Calculations on an O vacancy in amorphous Ga-Zn oxide (Ga:Zn = 1:5) (150-atom sample no. 4, Fermi level at the conduction band minimum, against ½O2) with HSE06 (relaxed in HSE06) (remark: a learned potential made the glass; not checked against measurements) yield a formation energy at the most stable site (charge +2) of 3.16 eV and a formation energy at the most stable site (charge 0) of 2.88 eV.

Calculations on the Co interstitial in monoclinic HfO₂ (P2₁/c, monoclinic) (charge +1, spin 1, about Ci symmetry, nucleus: O with 1 Co at 2.04 Å and 3 Hf at 2.11 to 2.15 Å, 2.04 Å from the atom with the most spin, mean of 2 alike) with r2SCAN on HSE06 geometries (remark: in a test radical the isotropic part was over 25% off the all-electron value) yield an isotropic ¹⁷O hyperfine coupling a of -17.7 MHz and an axial ¹⁷O hyperfine coupling b (A∥ = a + 2b) of -3.68 MHz.

With r2SCAN+rVV10, we obtain for a surface O atom (bonded to H and Zr; accepting an H bond from N; 0.8 Å above the adsorbate-free surface's top heavy atom) beside intact adsorbed aniline on ZrO₂(1̄11) (monoclinic, hydroxylated, bridging OH at 4.5 nm⁻²) (0.75 nm⁻² coverage) (remark: a bond of the surface opens) a bond length O-H of 0.96 Å, a bond length O-Zr of 2.07 Å and a hydrogen-bond length from H to its acceptor (accepted from N) of 1.84 Å.

With B2GP-PLYP-D3(BJ)//ωB97X-D3(BJ), we obtain for the gas-phase DI channel e⁻ + MnF₂ → 2e⁻ + MnF⁺ + F (remark: not checked against measurements) a thermochemical threshold energy at 0 K of 13.52 eV.

With r2SCAN, we obtain for an O atom (bonded to 4 In; 3.63 Å from the defect) at an O vacancy holding one H (charge -1; as H on metal; the missing O was bonded to 3 In and 1 Zn; nearest metals Zn at 1.8 Å, In at 1.8 Å, In at 2.2 Å, Zn at 2.9 Å and In at 3.2 Å) in amorphous In-Zn oxide (In:Zn = 2:1) (remark: such values missed their lab check; a learned potential made the glass; it may ionize in a larger cell; metals trap two of the electrons, and in HSE06 such forms are almost never as stable as charge +1) a quadrupole coupling C_Q of ¹⁷O of -1.35 MHz and a field-gradient asymmetry η of 0.83.

With ωB97X-D3(BJ), we obtain for gaseous SiH2(NMe2) (name: (dimethylamido)dihydridosilicon) a Hirshfeld charge on the Si atom of 0.21 e, a Hirshfeld charge on each lone H on the central Si of -0.08 e, a Hirshfeld charge on the dimethylamido ligand of -0.06 e, a Hirshfeld spin population on the Si atom of 0.69, a Hirshfeld spin population on each lone H on the central Si of 0.06 and a Hirshfeld spin population on the dimethylamido ligand of 0.19.

With LAK ΔSCF on r2SCAN geometries, we obtain for a Zn atom (with a share of the trapped electrons; neighbours O at 1.89 and 1.95 Å; nearest metal Ga at 2.34 Å; 2.74 Å from the defect) at interstitial H (charge -1; as a hydroxyl; nearest metals Ga at 2.4 Å, Zn at 2.5 Å, Ga at 2.5 Å, Zn at 2.7 Å and Zn at 2.8 Å) in non-crystalline InGaZnO₄ formed by cooling at 3 kelvin per picosecond (remark: not checked against measurements; a learned potential made the glass; it may ionize in a larger cell; metals trap two of the electrons, and in HSE06 such forms are almost never as stable as charge +1; includes a lasting rearrangement of the glass; without the cell's charged background, about 0.2 eV higher per unit of positive charge) a core-level Zn 2p binding-energy shift (relative to its element's mean in the defect-free film) of -0.25 eV.

Calculations on hcp-Ru STGB (101̄2)[12̄10] with Cl solute (one impurity atom per 0.69 nm²) with r2SCAN (remark: not checked against measurements) yield a free-surface segregation energy from a substitutional site in bulk Ru (negative if bound) (solute left where the cleavage finds it) of -5.30 eV.